First-principles data

Task: estimate the RPBE//r2SCAN+rVV10 result for a neutral O atom on N's site in clean Ga-adatom GaN(0001)-(2×2) surface (cell cross-section 1.05 nm² parallel to the surface) (remark: r2SCAN+rVV10 missed its lab check; may include the trapping of the dopant's carrier; the polar slab has an unscreened field).
Answer: segregation energy, 6th atomic layer → 2nd atomic layer (negative = favourable) -1.29 eV and E_seg(6→4), negative = favourable -0.21 eV

Q: What does HSE06-D3(BJ)//r2SCAN+rVV10 give for a neutral Sn atom on Si's site in 4H-SiC(000-1) surface covered with H atoms (calculated in a cell of 0.98 square nanometers) (remark: r2SCAN+rVV10 missed its lab check)?
A: The segregation energy from the sixth atomic layer to the second atomic layer (negative if favourable) is -0.16 eV and the segregation energy from the sixth atomic layer to the fourth atomic layer (negative if favourable) is 0.01 eV.